Computed values

rock salt MgO, gold atom occupying a magnesium lattice site (Au_Mg) by r2SCAN meta-GGA (remark: the spin is unsure) → unpaired electron count at charge +3 0.0, unpaired electron count at charge +2 1, unpaired electron count at charge +1 2, unpaired electron count at charge 0 1, unpaired electron count at charge -1 0.0, m_loc(Au), q = +2, PAW-sphere projection 0.38 Bohr magnetons